Calculated properties

Q: What does PBEsol give for an isolated Sb adatom at the A-type step (square microfacet) of Pd(111) (remark: not checked against measurements)?
A: The adsorption energy at the base of the step, with respect to an isolated atom (negative means binding) is -5.923 eV.